Calculated properties

| Crystal | System | Method | Remark | ΔETS relative to the clean surface (gas-phase reference for both) [eV] |
|---|---|---|---|---|
| the reaction HCOOH* → HCO* + OH* on Ir(111) precovered with 1.9 (Cp) per nm² | 1.61 nm² cell | optB88-vdW//rev-vdW-DF2 | the same calculation in rev-vdW-DF2 missed its lab check on clean surfaces' barriers; the layer has a lower arrangement that the search missed; the clean surface's cell may differ in width | 0.01 |
| dissociation of adsorbed Al(CH3)3 into adsorbed Al(CH3)2 and CH3 on the Al/Rh-terminated RhAl(110) surface bearing 5.9 Cl atoms per nm² | A = 1.01 nm² | RPBE//rev-vdW-DF2 | the layer rearranges into a higher form than its reference, and a lower one may exist; the clean surface's value is doubtful | 1.30 |
| reaction Si3H8* → SiH3SiHSiH3* + H* on Si-terminated IrSi(011) (axes b < a < c) precovered with 4.4 PF3 per nm² | A = 1.57 nm² | RPBE//rev-vdW-DF2 | it binds differently on the clean surface; the clean surface's value is doubtful | 2.24 |
| reaction Rh(C2H4)2(Cp)* + O* → Rh(C2H4)2* + cyclo[CH(O)CHCHCHCH]* on Rh(111) precovered with 10.2 O per nm² | A = 1.57 nm² | rev-vdW-DF2 | this method missed its lab check on clean surfaces' barriers; only an estimate, as no saddle converged; it binds differently on the clean surface; the clean surface's cell may differ in width; the clean surface's value is doubtful | 2.13 |
| the reaction CH3CH2I* → C2H5* + I* on Ru(0001) precovered with 1.9 (EtCp) per nm² | 1.59 nm² cell | optB88-vdW//rev-vdW-DF2 | the same calculation in rev-vdW-DF2 missed its lab check on clean surfaces' barriers; the clean surface's cell may differ in width; further bonds break past the saddle | 0.16 |
| Ni(CH2CHCH2)2* → Ni(CH2CHCH2)(CH2CCH2)* + H* on the Ni-terminated δ-Ni2Si(100) surface (b < a < c setting) with 5.7 Cl/nm² preadsorbed | A = 1.05 nm² | RPBE//rev-vdW-DF2 | the layer rearranges into a higher form than its reference, and a lower one may exist; DFT didn't follow the whole path; it binds differently on the clean surface | 2.04 |
| reaction Ni(EtCp)2* → Ni(EtCp)* + (EtCp)* on Al/Ni-terminated NiAl(110) precovered with 12.2 Al per nm² | A = 1.64 nm² | r2SCAN+rVV10//rev-vdW-DF2 | the same calculation in rev-vdW-DF2 missed its lab check on clean surfaces' barriers; DFT didn't follow the whole path; it binds differently on the clean surface; the clean surface's value is doubtful | -0.55 |
| cleavage of SiH4* into SiH3* and H* on the (100) face of Co/Si-terminated CoSi predosed with 3.2 Me-amd per square nanometre | 1.56 nm² cell, Me-amd: N,N'-dimethylacetamidinate | optB88-vdW//rev-vdW-DF2 | the same calculation in rev-vdW-DF2 missed its lab check on clean surfaces' barriers; the layer has a lower arrangement that the search missed; the clean surface's cell may differ in width; the clean surface's value is doubtful | 0.42 |
| reaction MoCp2Cl2* + O* → Mo(cyclo[CCHCHCHCH])CpCl2* + OH* on Mo(110) precovered with 9.1 O per nm² | A = 1.75 nm² | optB88-vdW//rev-vdW-DF2 | the same calculation in rev-vdW-DF2 missed its lab check on clean surfaces' barriers; the barrier may be far too high, as the path may not begin at the reactant's lowest pose; the clean surface's value is doubtful; the clean surface was searched harder than the layer; it binds differently on the clean surface; the clean surface's cell may differ in width | 2.07 |
| step SiHCl3* → SiHCl2* + Cl* on EtCp-precovered NiSi(111) (Ni/Si termination, 1.9 EtCp nm⁻²) | A = 1.54 nm² | RPBE//rev-vdW-DF2 | the layer rearranges into a higher form than its reference, and a lower one may exist; the clean surface was searched harder than the layer; the clean surface's cell may differ in width | 0.59 |
| decomposition of adsorbed SiHCl3 to adsorbed SiCl3 and adsorbed H on silicon-terminated Mo3Si(110) with 8.9 preadsorbed silicon atoms per square nanometer | A = 1.35 nm² | r2SCAN+rVV10//rev-vdW-DF2 | the same calculation in rev-vdW-DF2 missed its lab check on clean surfaces' barriers; it binds differently on the clean surface; the clean surface's value is doubtful | 0.49 |
| reaction Co(acac)2* → Co(CH3C(O)CHC(CH2)O)(acac)* + H* on Si-terminated CoSi2(111) precovered with 4.7 I per nm² | 1.49 nm² cell, acac: acetylacetonate | RPBE//rev-vdW-DF2 | the layer rearranges into a higher form than its reference, and a lower one may exist; it binds differently on the clean surface | 1.96 |